Q: What does r2SCAN meta-GGA give for Pt3Ge4 (C2/m, monoclinic)?
A: The electrons per atom (filled shells, Pt 5d) is 8.9, the band centre from the Fermi level (filled shells, Pt 5d) is -4.06 eV, the electrons per atom (filled shells, Ge 4s) is 1.5, the band centre from the Fermi level (filled shells, Ge 4s) is -8.67 eV, the electrons per atom (filled shells, Ge 4p) is 2.6 and the band centre from the Fermi level (filled shells, Ge 4p) is -3.97 eV.

Q: What does r2SCAN meta-GGA give for K2Cu3ZnP3O12F (P21/m, monoclinic)?
A: The elastic constant (C46) is 3.2 GPa.

Task: estimate the r2SCAN meta-GGA result for Zn2Ag3La (Cmcm, orthorhombic).
Answer: mean Bader basin volume (La) 24.6 Å³, mean Bader basin volume (Ag) 21.6 Å³ and mean Bader basin volume (Zn) 15.7 Å³

Task: estimate the r2SCAN meta-GGA result for Pd2RhMg3Y3 (P-62m, hexagonal).
Answer: volume 21.4 Å³ per atom

Q: What does r²SCAN+U give for NbFeO3F (P21/m, monoclinic)?
A: The volume is 12.5 Å³ per atom.

Q: What does r2SCAN meta-GGA give for PtNiY2 (Amm2, orthorhombic)?
A: The states at Fermi level with spin-orbit coupling is 0.73 per eV per atom and the cohesive energy with spin-orbit coupling is 5.32 eV/atom.

Q: What does r2SCAN meta-GGA give for Cu4TlS3 (P4/mmm, tetragonal)?
A: The states at the Fermi level is 0.45 per eV per atom.

Q: What does r²SCAN+rVV10 give for ReRbCl4 (Cmcm, orthorhombic)?
A: The mean Bader charge (Rb) is 0.88 e, the mean Bader charge (Re) is 1.34 e and the mean Bader charge (Cl) is -0.55 e.

Q: What does r2SCAN meta-GGA give for Ni4Mg2Si3 (Cmce, orthorhombic)?
A: The mean Bader charge (Mg) is 1.63 e, the mean Bader charge (Ni) is -0.80 e and the mean Bader charge (Si) is -0.02 e.

Task: estimate the r²SCAN+rVV10 result for AgYSr2Se4 (P2/m, monoclinic).
Answer: elastic constant (C11) 96.1 GPa, elastic constant (C12) 33.5 GPa, elastic constant (C13) 40.9 GPa, elastic constant (C22) 98.4 GPa, elastic constant (C23) 39.7 GPa and elastic constant (C33) 83.2 GPa

Q: What does r2SCAN meta-GGA give for PdNi2MgN (P4/mmm, tetragonal)?
A: The plasma frequency is 3.73 eV, the rms Fermi velocity is 3.37 ×10⁵ m/s, the resistivity times mean free path is 12.8 ×10⁻¹⁶ Ω m², the lowest plasma frequency is 2.79 eV, the highest plasma frequency is 4.12 eV and the resistivity times mean free path along best axis is 10.2 ×10⁻¹⁶ Ω m².

Q: What does r2SCAN meta-GGA give for ScV6Sn6 (P6/mmm)?
A: The mean Bader basin volume (Sc) is 12.2 Å³, the mean Bader basin volume (V) is 12.8 Å³ and the mean Bader basin volume (Sn) is 24.4 Å³.